First-principles data

compound; space group; theory; remark; result
BaPtSn3; I4mm, tetragonal; r²SCAN; -; K_0 68 GPa
CaSc4Ir5; P4/mmm, tetragonal; r²SCAN; -; density of states at the Fermi level 0.24 per eV per atom
Sr2Ga3Ge; Fmmm, orthorhombic; r²SCAN; metallic, and in good metals electrons carry most of the heat; "B/G ratio 1.16; longitudinal sound velocity 4.68 km/s; transverse sound velocity 2.96 km/s; Debye sound velocity v_D 3.26 km/s; Debye temperature T_D 331 K; minimal lattice thermal conductivity (k_min) 0.69 W/mK"
BaFeN3; Cmcm, orthorhombic; r²SCAN; -; "conduction-band effective mass along a 0.54 m_0; electron effective mass m_e* along the c direction 2.0 m_0; effective mass of electrons along the crystallographic b axis 12 m_0"
Pd5ZnAl6; P2/m; r²SCAN; -; ρλ along the worst axis 13.0 ×10⁻¹⁶ Ω m²
Cs3As2Cl9; P-3m1, trigonal; HSE06; -; calculated E_g 3.2 eV
Sm3CoAlS7; P6_3, hexagonal; r²SCAN; -; electron effective mass m_e* along the c direction 3.4 m_0
CaRhGe; P4/nmm, tetragonal; r²SCAN; -; "L* value 76; CIELAB red-green coordinate a* -7; b* 11; chroma in the CIE L*a*b* colour space 13"
La6CO2N3; C2/m; r²SCAN; -; "ε′(633 nm) 3.6; imaginary dielectric function ε_2(633 nm) 2.7"
C2H8N2O7V2Zn2; P2_1, monoclinic; r²SCAN with spin–orbit coupling; -; "valence-band spin splitting 0.00 meV; CB spin splitting 2 meV"
Sc2MgHf2; R-3m, rhombohedral; r²SCAN; -; "occupation n_3d per Sc atom 1.9; E_F-referenced center of mass of the occupied Sc 3d partial DOS -1.02 eV; occupation n_5d per Hf atom 3.1; E_F-referenced center of mass of the occupied Hf 5d partial DOS -1.48 eV"
MgTiNi2Bi2; I-42d, tetragonal; r²SCAN; -; ΔE_f -0.3 eV/atom
Sr3Ga4Sn2; C2/m, monoclinic; r²SCAN; -; ΔE_f -0.6 eV/atom
LiCdMoF6; P-31c, trigonal; r²SCAN+U; -; "shortest Li–F distance 2.02 Å; shortest Mo–F distance 2.07 Å; shortest Cd–F distance 2.24 Å"
YNi7O12; Im-3, cubic; r²SCAN+U; -; "occupation n_4d per Y atom 1.1; E_F-referenced center of mass of the occupied Y 4d partial DOS -3.67 eV; occupation n_3d per Ni atom 8.0; E_F-referenced center of mass of the occupied Ni 3d partial DOS -3.98 eV; occupation n_2p per O atom 5.0; E_F-referenced center of mass of the occupied O 2p partial DOS -3.66 eV"
Ba2ZnGa4Si3; P-4m2, tetragonal; r²SCAN; -; "partial DOS of Ba 5d states at E_F per eV and Ba atom 0.22; partial DOS of Zn 3d states at E_F per eV and Zn atom 0.008; partial DOS of Ga 4s states at E_F per eV and Ga atom 0.078; partial DOS of Ga 4p states at E_F per eV and Ga atom 0.23; partial DOS of Si 3p states at E_F per eV and Si atom 0.15"
La4BiTe3; I4/mmm, tetragonal; r²SCAN+rVV10; -; interband ε_2 averaged over 800–2500 nm 2.1
barium hexatitanate; P-1, triclinic; r²SCAN shifted to the HSE06 gap; -; "long-wavelength refractive index 2.27; high-frequency dielectric constant ε_∞ 5.13; n at 589 nm 2.35; static electronic birefringence 0.056; refractive-index anisotropy at 589 nm 0.062; Abbe value 21"
Li3Mg2USe6; C2/m, monoclinic; HSE06; -; calculated minimum direct band gap 2.15 eV
Sr4P2Se; Fd-3m; r²SCAN+rVV10 shifted to the HSE06 gap; -; "long-wavelength refractive index 2.24; high-frequency dielectric constant ε_∞ 5.02; n at 589 nm 2.47; threshold energy for direct absorption of 1 per micrometer 2.74 eV; calculated offset of the absorption onset above the band gap 0.92 eV; threshold energy for direct absorption of 10 per micrometer 2.92 eV"
Ca2RuAgN; P4/mmm, tetragonal; r²SCAN; -; "interband part of Im ε(ω) at a photon energy of 0.5 eV 51; interband part of Im ε(ω) at a photon energy of 0.75 eV 48; interband part of Im ε(ω) at a photon energy of 1 eV 23; interband part of Im ε(ω) at a photon energy of 1.25 eV 18; interband part of Im ε(ω) at a photon energy of 1.5 eV 13; interband part of Im ε(ω) at a photon energy of 2 eV 10"
Pa2Ru6P; Fm-3m, cubic; r²SCAN; -; "reflectivity at 450 nm 53 %; reflectivity at 550 nm 49 %; reflectivity at 633 nm 52 %; reflectivity at 650 nm 53 %"
Sc4IrAl12; Im-3m, cubic; r²SCAN; -; "mean Sc Bader volume 12.0 Å³; mean Ir Bader volume 37.9 Å³; mean Al Bader volume 17.3 Å³"
USiPO; Pmc2_1, orthorhombic; r²SCAN; -; mean atomic volume 19 Å³ per atom
Mg2Ir6B; Fm-3m, cubic; r²SCAN; -; "partial DOS of Ir 5d states at E_F per eV and Ir atom 0.83; partial DOS of B 2p states at E_F per eV and B atom 0.31"
La2Rh3IrSn4; P-4m2, tetragonal; r²SCAN; -; ρλ along the worst axis 34.6 ×10⁻¹⁶ Ω m²
Y2ZnGa3; P3m1, trigonal; r²SCAN; -; "wavelength of the reflectance dip 720 nm; minimum reflectance of the dip 48 %"
Li2AgAsI6; R3; r²SCAN+rVV10; -; mean atomic volume 31 Å³ per atom
Cs2Sn2Ge2O7; P-3m1, trigonal; r²SCAN; -; valence-band separation E_v1 − E_v2 0.70 eV
Ba3Zn9Al2; Immm, orthorhombic; r²SCAN; -; "partial DOS of Ba 5d states at E_F per eV and Ba atom 0.81; partial DOS of Zn 3d states at E_F per eV and Zn atom 0.007; partial DOS of Al 3p states at E_F per eV and Al atom 0.31"
LaCoRuP2; I-4m2, tetragonal; r²SCAN; -; "ratio of absorption cross-section to particle volume for a small sphere suspended in water at wavelengths of 400 to 700 nm 17 μm²/μm³; ratio of absorption cross-section to particle volume for a small sphere suspended in water at wavelengths of 700 to 1350 nm 6.6 μm²/μm³"
BiCu(PO4)2; P2_1/m, monoclinic; r²SCAN; -; "∂E_g/∂p 4.6 meV/GPa; calculated band gap volume deformation potential -0.08 eV; calculated hydrostatic deformation potential of the lowest direct gap (dE/d ln V) 0.20 eV; d ln μ/d ln V of the magnetic moment μ 0.99; B 18.1 GPa"